DFT results

Na3As-type Li3P (temperature: 600, doping: 20) was studied in a constant relaxation time in r²SCAN with spin-orbit coupling, where its Seebeck coefficient with 10²⁰ electrons per cm³ at 600 K from the bands alone equals -126 μV/K and its Seebeck coefficient with 10²⁰ holes per cm³ at 600 K from the bands alone equals 271 μV/K.
Within a constant relaxation time in r²SCAN with spin-orbit coupling, kesterite Cu2ZnSiTe4 (temperature: 600, doping: 20) is found to have a Seebeck coefficient with 10²⁰ electrons per cm³ at 600 K from the bands alone of -141 μV/K and a Seebeck coefficient with 10²⁰ holes per cm³ at 600 K from the bands alone of 169 μV/K.
Within a constant relaxation time in r²SCAN with spin-orbit coupling, alpha-GaGeTe (temperature: 600, doping: 20) is found to have a Seebeck coefficient with 10²⁰ electrons per cm³ at 600 K from the bands alone of -158 μV/K and a Seebeck coefficient with 10²⁰ holes per cm³ at 600 K from the bands alone of 100 μV/K.
Within a constant relaxation time in r²SCAN with spin-orbit coupling, rutile SnO2 (P42/mnm) (temperature: 600, doping: 20) is found to have a Seebeck coefficient with 10²⁰ electrons per cm³ at 600 K from the bands alone of -65 μV/K and a Seebeck coefficient with 10²⁰ holes per cm³ at 600 K from the bands alone of 253 μV/K.
NaNbTe2 (P63/mmc) (temperature: 600, bands: hse06, doping: 20) was studied in Boltzmann transport at a constant relaxation time (r²SCAN's bands fitted to HSE06's, with spin-orbit coupling), where its Seebeck coefficient with 10²⁰ electrons per cm³ at 600 K from the bands alone equals -269 μV/K, its conductivity mass with 10²⁰ electrons per cm³ at 600 K equals 0.60 mₑ, its complexity factor with 10²⁰ electrons per cm³ at 600 K equals 5.4, its peak power factor with electrons at 600 K for 10 fs equals 46.5 μW/(cm K²), its peak power factor with electrons at 600 K for 10 fs along the best axis equals 55.9 μW/(cm K²) and its ratio of the best axis's peak power factor with electrons at 600 K to the worst axis's at that doping equals 1.4.